Q: What does DFT-HSE06 give for Ta3HfCs2O9F3 in P213?
A: The calculated least direct gap is 5.96 eV.

Q: What does DFT-HSE06 give for BiNa2SbO6 in Pnn2?
A: The calculated least direct gap is 2.51 eV.